{"compound": "CuZn2GaSe4", "space_group": "R3m", "method": "DFT-r2SCAN", "mean onsite force constant of the copper atoms [N/m]": 79, "mean onsite force constant of the zinc atoms [N/m]": 95, "mean onsite force constant of the gallium atoms [N/m]": 112, "mean onsite force constant of the selenium atoms [N/m]": 121}
{"compound": "V2Te9", "space_group": "C2/c", "method": "r2SCAN+rVV10", "mean onsite force constant of the vanadium atoms [N/m]": 162, "mean onsite force constant of the tellurium atoms [N/m]": 93}
{"compound": "melilite-type Ho2Be2SiO7", "method": "DFT-r2SCAN", "mean onsite force constant of the holmium atoms [N/m]": 238, "mean onsite force constant of the beryllium atoms [N/m]": 284, "mean onsite force constant of the silicon atoms [N/m]": 758, "mean onsite force constant of the oxygen atoms [N/m]": 294}
{"compound": "Ba5SrS6", "space_group": "C2/m", "method": "r2SCAN+rVV10", "mean onsite force constant of the barium atoms [N/m]": 76, "mean onsite force constant of the strontium atoms [N/m]": 67, "mean onsite force constant of the sulfur atoms [N/m]": 65}
{"compound": "SrAu2P4", "space_group": "Fddd", "method": "DFT-r2SCAN", "mean onsite force constant of the strontium atoms [N/m]": 34, "mean onsite force constant of the gold atoms [N/m]": 132, "mean onsite force constant of the phosphorus atoms [N/m]": 191}
{"compound": "Ba2YSe3", "space_group": "C2/m", "method": "r2SCAN+rVV10", "mean onsite force constant of the barium atoms [N/m]": 79, "mean onsite force constant of the yttrium atoms [N/m]": 81, "mean onsite force constant of the selenium atoms [N/m]": 83}
{"compound": "C8H10N4O2", "space_group": "P21/c", "method": "r2SCAN+rVV10", "mean onsite force constant of the carbon atoms [N/m]": 807, "mean onsite force constant of the hydrogen atoms [N/m]": 251, "mean onsite force constant of the oxygen atoms [N/m]": 447, "mean onsite force constant of the nitrogen atoms [N/m]": 704}
{"compound": "AgBiZrS4", "space_group": "Imma", "method": "DFT-r2SCAN", "mean onsite force constant of the silver atoms [N/m]": 39, "mean onsite force constant of the bismuth atoms [N/m]": 109, "mean onsite force constant of the zirconium atoms [N/m]": 142, "mean onsite force constant of the sulfur atoms [N/m]": 106}
{"compound": "CsAsF4", "space_group": "P21", "method": "DFT-r2SCAN", "mean onsite force constant of the cesium atoms [N/m]": 31, "mean onsite force constant of the arsenic atoms [N/m]": 403, "mean onsite force constant of the fluorine atoms [N/m]": 116}
{"compound": "TlPrMo2O8", "space_group": "P4/nnc", "method": "DFT-r2SCAN", "mean onsite force constant of the thallium atoms [N/m]": 21, "mean onsite force constant of the praseodymium atoms [N/m]": 190, "mean onsite force constant of the molybdenum atoms [N/m]": 942, "mean onsite force constant of the oxygen atoms [N/m]": 244}
{"compound": "LiZrSe2", "space_group": "P-3m1", "method": "DFT-r2SCAN", "mean onsite force constant of the lithium atoms [N/m]": 24, "mean onsite force constant of the zirconium atoms [N/m]": 120, "mean onsite force constant of the selenium atoms [N/m]": 117}
{"compound": "Ag3BiCd2O6", "space_group": "C2/m", "method": "DFT-r2SCAN", "mean onsite force constant of the silver atoms [N/m]": 124, "mean onsite force constant of the bismuth atoms [N/m]": 419, "mean onsite force constant of the cadmium atoms [N/m]": 142, "mean onsite force constant of the oxygen atoms [N/m]": 168}
{"compound": "InAlTe3", "space_group": "Cc", "method": "r2SCAN+rVV10", "mean onsite force constant of the indium atoms [N/m]": 114, "mean onsite force constant of the aluminum atoms [N/m]": 133, "mean onsite force constant of the tellurium atoms [N/m]": 102}
{"compound": "La3CuSnS7", "space_group": "P63", "method": "DFT-r2SCAN", "mean onsite force constant of the lanthanum atoms [N/m]": 110, "mean onsite force constant of the copper atoms [N/m]": 97, "mean onsite force constant of the tin atoms [N/m]": 244, "mean onsite force constant of the sulfur atoms [N/m]": 113}
{"compound": "δ1-MoN", "method": "DFT-r2SCAN", "mean onsite force constant of the molybdenum atoms [N/m]": 268, "mean onsite force constant of the nitrogen atoms [N/m]": 167}
{"compound": "HfFe2Si2", "space_group": "Pbcm", "method": "DFT-r2SCAN", "mean onsite force constant of the hafnium atoms [N/m]": 194, "mean onsite force constant of the iron atoms [N/m]": 176, "mean onsite force constant of the silicon atoms [N/m]": 196}
{"compound": "CoMnWO6", "space_group": "P-31c", "method": "r2SCAN+U", "mean onsite force constant of the cobalt atoms [N/m]": 126, "mean onsite force constant of the manganese atoms [N/m]": 459, "mean onsite force constant of the tungsten atoms [N/m]": 540, "mean onsite force constant of the oxygen atoms [N/m]": 245}
{"compound": "TaNi3", "space_group": "Pmmn", "method": "DFT-r2SCAN", "mean onsite force constant of the tantalum atoms [N/m]": 210, "mean onsite force constant of the nickel atoms [N/m]": 155}
{"compound": "Rb2CrF6", "space_group": "Fm-3m", "method": "r2SCAN+U", "mean onsite force constant of the rubidium atoms [N/m]": 33, "mean onsite force constant of the chromium atoms [N/m]": 619, "mean onsite force constant of the fluorine atoms [N/m]": 122}
{"compound": "RbHoS2", "space_group": "R-3m", "method": "r2SCAN+rVV10", "mean onsite force constant of the rubidium atoms [N/m]": 41, "mean onsite force constant of the holmium atoms [N/m]": 137, "mean onsite force constant of the sulfur atoms [N/m]": 100}
{"compound": "Bi2Ge3O9", "space_group": "P63/m", "method": "DFT-r2SCAN", "mean onsite force constant of the bismuth atoms [N/m]": 225, "mean onsite force constant of the germanium atoms [N/m]": 586, "mean onsite force constant of the oxygen atoms [N/m]": 256}
{"compound": "K4Be3O5", "space_group": "C2/c", "method": "DFT-r2SCAN", "mean onsite force constant of the potassium atoms [N/m]": 51, "mean onsite force constant of the beryllium atoms [N/m]": 303, "mean onsite force constant of the oxygen atoms [N/m]": 223}
{"compound": "YSc5N6", "space_group": "C2/m", "method": "DFT-r2SCAN", "mean onsite force constant of the yttrium atoms [N/m]": 285, "mean onsite force constant of the scandium atoms [N/m]": 218, "mean onsite force constant of the nitrogen atoms [N/m]": 184}
{"compound": "BiIn2S4", "space_group": "P4/nnc", "method": "r2SCAN+rVV10", "mean onsite force constant of the bismuth atoms [N/m]": 93, "mean onsite force constant of the indium atoms [N/m]": 162, "mean onsite force constant of the sulfur atoms [N/m]": 116}
{"compound": "SnBr2", "space_group": "P63/m", "method": "r2SCAN+rVV10", "mean onsite force constant of the tin atoms [N/m]": 56, "mean onsite force constant of the bromine atoms [N/m]": 48}
{"compound": "Pd8In2Se", "space_group": "P4/mmm", "method": "DFT-r2SCAN", "mean onsite force constant of the palladium atoms [N/m]": 114, "mean onsite force constant of the indium atoms [N/m]": 115, "mean onsite force constant of the selenium atoms [N/m]": 130}
{"compound": "CaMn4Al8", "space_group": "I4/mmm", "method": "DFT-r2SCAN", "mean onsite force constant of the calcium atoms [N/m]": 90, "mean onsite force constant of the manganese atoms [N/m]": 148, "mean onsite force constant of the aluminum atoms [N/m]": 106}
{"compound": "Ba2Cu2ZrS5", "space_group": "C2/m", "method": "DFT-r2SCAN", "mean onsite force constant of the barium atoms [N/m]": 73, "mean onsite force constant of the copper atoms [N/m]": 68, "mean onsite force constant of the zirconium atoms [N/m]": 126, "mean onsite force constant of the sulfur atoms [N/m]": 112}
{"compound": "AgInW2O8", "space_group": "P2/c", "method": "DFT-r2SCAN", "mean onsite force constant of the silver atoms [N/m]": 55, "mean onsite force constant of the indium atoms [N/m]": 245, "mean onsite force constant of the tungsten atoms [N/m]": 741, "mean onsite force constant of the oxygen atoms [N/m]": 254}
{"compound": "SrPtIn2", "space_group": "Cmcm", "method": "DFT-r2SCAN", "mean onsite force constant of the strontium atoms [N/m]": 65, "mean onsite force constant of the platinum atoms [N/m]": 97, "mean onsite force constant of the indium atoms [N/m]": 85}
{"compound": "Cu2FeF6", "space_group": "P21/c", "method": "r2SCAN+U", "mean onsite force constant of the copper atoms [N/m]": 207, "mean onsite force constant of the iron atoms [N/m]": 204, "mean onsite force constant of the fluorine atoms [N/m]": 103}
{"compound": "TbBi2O4Cl", "space_group": "P4/mmm", "method": "DFT-r2SCAN", "mean onsite force constant of the terbium atoms [N/m]": 197, "mean onsite force constant of the bismuth atoms [N/m]": 220, "mean onsite force constant of the oxygen atoms [N/m]": 160, "mean onsite force constant of the chlorine atoms [N/m]": 30}